Computed values

| Crystal | Space group | Functional | Result |
|---|---|---|---|
| La₃Cu₄Zn₄ intermetallic | Immm | DFT-r2SCAN | lanthanum 5d occupation number per atom 2.7; La 5d-band center vs. EF (occupied states) -2.20 eV; lanthanum 4f occupation number per atom 0.2; La 4f-band center vs. EF (occupied states) -1.53 eV; copper 3d occupation number per atom 9.7; Cu 3d-band center vs. EF (occupied states) -3.26 eV |
| Sc₂MnFe₃ intermetallic | P6₃/mmc | DFT-r2SCAN | scandium 3d occupation number per atom 2.0; Sc 3d-band center vs. EF (occupied states) -1.71 eV; manganese 3d occupation number per atom 5.7; Mn 3d-band center vs. EF (occupied states) -2.68 eV; iron 3d occupation number per atom 6.8; Fe 3d-band center vs. EF (occupied states) -2.28 eV |
| Ir₂AuSn₄ intermetallic | R3̄m | DFT-r2SCAN | iridium 5d occupation number per atom 8.2; Ir 5d-band center vs. EF (occupied states) -2.77 eV; gold 5d occupation number per atom 9.6; Au 5d-band center vs. EF (occupied states) -4.98 eV; tin 5s occupation number per atom 1.4; Sn 5s-band center vs. EF (occupied states) -7.69 eV |
| YNiIn5 | P4/mmm | DFT-r2SCAN | indium 5p occupation number per atom 2.0; In 5p-band center vs. EF (occupied states) -3.50 eV |
| barium nickel arsenide Ba₂NiAs₃ | Fmmm | r2SCAN+rVV10 | arsenic 4p occupation number per atom 4.1; As 4p-band center vs. EF (occupied states) -2.65 eV |
| MnGeO | Pmn2₁ | DFT-r2SCAN | manganese 3d occupation number per atom 5.3; Mn 3d-band center vs. EF (occupied states) -3.04 eV; germanium 4s occupation number per atom 1.5; Ge 4s-band center vs. EF (occupied states) -7.86 eV; germanium 4p occupation number per atom 2.4; Ge 4p-band center vs. EF (occupied states) -3.47 eV |
| cesium sodium protactinium chloride CsNaPaCl₆ | P3̄1c | r2SCAN+rVV10 | cesium 5p occupation number per atom 6.0; occupied Cs 5p band center relative to the valence band maximum -8.65 eV; protactinium 6d occupation number per atom 2.1; protactinium 5f occupation number per atom 1.8; occupied Pa 5f band center relative to the valence band maximum -1.63 eV; chlorine 3p occupation number per atom 5.4 |
| gold rhodium bromide AuRhBr₄ | C2/c | r2SCAN+rVV10 | gold 5d occupation number per atom 9.6; occupied Au 5d band center relative to the valence band maximum -2.07 eV; rhodium 4d occupation number per atom 7.8; occupied Rh 4d band center relative to the valence band maximum -2.03 eV; bromine 4p occupation number per atom 5.2; occupied Br 4p band center relative to the valence band maximum -2.74 eV |
| Ba₅Sb₂O₁₀ | Cmc2₁ | DFT-r2SCAN | barium 5p occupation number per atom 5.9; occupied Ba 5p band center relative to the valence band maximum -11.15 eV; antimony 5s occupation number per atom 0.7; occupied Sb 5s band center relative to the valence band maximum -7.71 eV; antimony 5p occupation number per atom 1.1; occupied Sb 5p band center relative to the valence band maximum -4.44 eV |
| Sc₄CoRh₃ intermetallic | P4/mmm | DFT-r2SCAN | scandium 3d occupation number per atom 1.8; Sc 3d-band center vs. EF (occupied states) -2.38 eV; cobalt 3d occupation number per atom 7.9; Co 3d-band center vs. EF (occupied states) -1.87 eV; rhodium 4d occupation number per atom 8.4; Rh 4d-band center vs. EF (occupied states) -2.83 eV |
| C₁₄H₂₆Cl₄Hg₂N₂O₄P₂S₂ | P1̄ | r2SCAN+rVV10 | nitrogen 2p occupation number per atom 4.0; occupied N 2p band center relative to the valence band maximum -5.99 eV; hydrogen 1s occupation number per atom 0.7; occupied H 1s band center relative to the valence band maximum -5.85 eV; mercury 5d occupation number per atom 10; occupied Hg 5d band center relative to the valence band maximum -6.17 eV |
| Co₂ZnGa intermetallic | P4/mmm | DFT-r2SCAN | cobalt 3d occupation number per atom 8.0; Co 3d-band center vs. EF (occupied states) -1.68 eV; zinc 3d occupation number per atom 9.9; Zn 3d-band center vs. EF (occupied states) -7.27 eV; gallium 4s occupation number per atom 1.3; Ga 4s-band center vs. EF (occupied states) -7.41 eV |
| calcium zirconium tin oxide Ca₂ZrSnO₆ | R3 | DFT-r2SCAN | oxygen 2p occupation number per atom 5.1; occupied O 2p band center relative to the valence band maximum -1.45 eV |
| titanium tantalum tin carbide TiTaSnC | P6̄m2 | DFT-r2SCAN | titanium 3d occupation number per atom 2.9; Ti 3d-band center vs. EF (occupied states) -2.73 eV; tantalum 5d occupation number per atom 4.0; Ta 5d-band center vs. EF (occupied states) -3.57 eV; tin 5s occupation number per atom 1.4; Sn 5s-band center vs. EF (occupied states) -8.16 eV |
| thallium yttrium tin bromide TlYSn₂Br₈ | P2/m | r2SCAN+rVV10 | tin 5p occupation number per atom 1.4; bromine 4p occupation number per atom 5.4; occupied Br 4p band center relative to the valence band maximum -2.30 eV |
| BaZnGa₂Sn intermetallic | Imm2 | DFT-r2SCAN | barium 5p occupation number per atom 5.9; Ba 5p-band center vs. EF (occupied states) -13.84 eV; zinc 3d occupation number per atom 10; Zn 3d-band center vs. EF (occupied states) -7.67 eV; gallium 4s occupation number per atom 1.4; Ga 4s-band center vs. EF (occupied states) -6.01 eV |